{"formula": "monoclinic ScTi7Mo2Al6", "sg": "C2, No. 5", "xc": "r²SCAN", "remark": "doubtful: the average over energy may be far from the value at the Fermi level itself, and can even change the other way", "density of states within about 0.4 eV of the Fermi level [states/eV per atom]": 0.665}
{"formula": "hexagonal Mg2Cu3Zn", "sg": "P6_3/mmc, No. 194", "case": "neutral point defect Zn_Cu, 36-atom cell", "xc": "r2SCAN+D4", "density of states within about 0.4 eV of the Fermi level [states/eV per atom]": 0.317}
{"formula": "monoclinic W2TiMoSe8", "sg": "Cm, No. 8", "xc": "r2SCAN+D3(BJ)", "density of states within about 0.4 eV of the Fermi level [states/eV per atom]": 0.288}
{"formula": "Ir2Cu3Al5", "sg": "C2/m", "case": "Pd substituting for Cu (10-fold site), 1 in 12", "xc": "r2SCAN+SOC", "density of states within about 0.4 eV of the Fermi level [states/eV per atom]": 0.293}
{"formula": "tetragonal ScNi2Ag", "sg": "P4/mmm, No. 123", "xc": "r²SCAN", "density of states within about 0.4 eV of the Fermi level [states/eV per atom]": 0.398}
{"formula": "orthorhombic PtAgGa2", "sg": "Pmc2_1, No. 26", "xc": "optB86b-vdW", "remark": "doubtful", "density of states within about 0.4 eV of the Fermi level [states/eV per atom]": 0.265}
{"formula": "tetragonal YGaAl2", "sg": "P4/mmm, No. 123", "xc": "PBEsol", "density of states within about 0.4 eV of the Fermi level [states/eV per atom]": 0.334}
{"formula": "monoclinic ZrSn2TiTe8", "sg": "C2/m, No. 12", "xc": "rev-vdW-DF2", "density of states within about 0.4 eV of the Fermi level [states/eV per atom]": 0.549, "energy of mixing from Zr3TiTe8 and Sn3TiTe8 in the R-3m structure [meV/atom]": 11.11}
{"formula": "Ti3NiS6", "sg": "P-31c", "case": "Hf substituting for Ti (site 2 of 2), 1 in 12", "xc": "GFN1-xTB (tight binding)", "density of states within about 0.4 eV of the Fermi level [states/eV per atom]": 1.939}
{"formula": "rhombohedral Zr2W2C3", "sg": "R-3m, No. 166", "case": "point defect Mo_W, 1 in 8", "xc": "r²SCAN", "density of states within about 0.4 eV of the Fermi level [states/eV per atom]": 0.302}
{"formula": "cubic MgSc2Zn", "sg": "Fm-3m, No. 225", "case": "point defect Li_Zn, 1 in 8", "xc": "TM", "density of states within about 0.4 eV of the Fermi level [states/eV per atom]": 0.959}
{"formula": "rhombohedral Ti6V7", "sg": "R-3m, No. 166", "xc": "HSE06", "density of states within about 0.4 eV of the Fermi level [states/eV per atom]": 1.401}
{"formula": "tetragonal Cr15Sb", "sg": "I4_1/amd, No. 141", "case": "far pair", "xc": "HSE06", "density of states within about 0.4 eV of the Fermi level [states/eV per atom]": 0.539}
{"formula": "Zr2TaS6", "case": "2D sheet", "xc": "r²SCAN", "remark": "doubtful", "density of states within about 0.4 eV of the Fermi level [states/eV per atom]": 0.399}
{"formula": "Ti2Pt9Pd", "sg": "P4/mmm", "case": "Ni substituting for Pt (site 2 of 4), 1 in 18", "xc": "PBEsol", "density of states within about 0.4 eV of the Fermi level [states/eV per atom]": 0.774}
{"formula": "triclinic In5AlN5As", "sg": "P1, No. 1", "case": "neutral point defect O_i, 24-atom cell", "xc": "HSEsol+SOC", "density of states within about 0.4 eV of the Fermi level [states/eV per atom]": 0.047}
{"formula": "orthorhombic Ba2CuO3", "sg": "Immm, No. 71", "case": "point defect Sb_Cu, 1 in 5", "xc": "HSE06", "remark": "doubtful: the average over energy may be far from the value at the Fermi level itself, and can even change the other way", "density of states within about 0.4 eV of the Fermi level [states/eV per atom]": 0.095}
{"formula": "C54 TiSi2", "sg": "Fddd", "case": "Pb substituting for Ti, 1 in 12", "xc": "HSE06", "density of states within about 0.4 eV of the Fermi level [states/eV per atom]": 0.286}
{"formula": "rhombohedral Mg2Pd3Si", "sg": "R-3m, No. 166", "case": "neutral point defect Pd_Si, 24-atom cell", "xc": "vdW-DF3-opt1", "density of states within about 0.4 eV of the Fermi level [states/eV per atom]": 0.353}
{"formula": "AuCu5Sn6", "sg": "P-3m1", "case": "Sb substituting for Sn (site 2 of 3), 16.7% Sb", "xc": "PBEsol+D3(BJ)", "density of states within about 0.4 eV of the Fermi level [states/eV per atom]": 0.339}
{"formula": "tetragonal PtPd6Cu", "sg": "P4/mmm, No. 123", "case": "point defect Ag_Cu, 1 in 4", "xc": "r²SCAN", "density of states within about 0.4 eV of the Fermi level [states/eV per atom]": 1.425}
{"formula": "tetragonal CaZn2Al2", "sg": "P4/nmm, No. 129", "case": "point defect Sn_Zn (5-fold site), 12.5% Sn", "xc": "optB88-vdW", "density of states within about 0.4 eV of the Fermi level [states/eV per atom]": 0.302}
{"formula": "trigonal WTiC2", "sg": "P31m, No. 157", "case": "point defect Ta_Ti (3-fold site), 1 in 9", "xc": "LDA", "density of states within about 0.4 eV of the Fermi level [states/eV per atom]": 0.473}
{"formula": "hexagonal Pt13Ag3", "sg": "P-6m2, No. 187", "case": "neutral point defect V_Pt (next to 2 Ag and 10 Pt), 48-atom cell", "xc": "PBEsol", "density of states within about 0.4 eV of the Fermi level [states/eV per atom]": 1.093}
{"formula": "trigonal PtBi2", "sg": "P-3m1, No. 164", "xc": "PBEsol", "density of states within about 0.4 eV of the Fermi level [states/eV per atom]": 0.563}
{"formula": "YMn4Si2", "sg": "Cmmm", "case": "neutral Y interstitial, 28-atom cell", "xc": "LDA", "density of states within about 0.4 eV of the Fermi level [states/eV per atom]": 0.686}
{"formula": "tetragonal HfTiC2", "sg": "P4/nmm, No. 129", "xc": "r²SCAN", "density of states within about 0.4 eV of the Fermi level [states/eV per atom]": 0.134}
{"formula": "ScNi5Ga7", "sg": "C2", "case": "neutral Ni vacancy (next to 6 Ga and 4 Ni), 26-atom cell", "xc": "OFR2", "remark": "doubtful: the average over energy may be far from the value at the Fermi level itself, and can even change the other way", "density of states within about 0.4 eV of the Fermi level [states/eV per atom]": 0.512}
{"formula": "rock-salt TaC", "sg": "Fm-3m", "case": "Pd substituting for Ta, 1 in 16", "xc": "r²SCAN", "density of states within about 0.4 eV of the Fermi level [states/eV per atom]": 0.359}
{"formula": "Sc3Te4", "sg": "Pbam", "case": "S substituting for Te (4-fold site), 1 in 16", "xc": "BLYP", "density of states within about 0.4 eV of the Fermi level [states/eV per atom]": 0.453}
{"formula": "monoclinic Sb4As2Te3S", "sg": "Cm, No. 8", "xc": "rev-vdW-DF2", "density of states within about 0.4 eV of the Fermi level [states/eV per atom]": 0.228, "energy of mixing from Sb2AsS2 and Sb2AsTe2 in the C2/m structure [meV/atom]": 13.82}
{"formula": "hexagonal TaWSSe3", "sg": "P-6m2, No. 187", "case": "vanadium incorporated on the Ta sublattice, 1 in 6", "xc": "optB88-vdW", "density of states within about 0.4 eV of the Fermi level [states/eV per atom]": 0.376, "spin polarisation near the Fermi level [%]": -4.02, "net spin moment of the cell [μB]": 2.042, "largest spin moment on one atom [μB]": 1.113}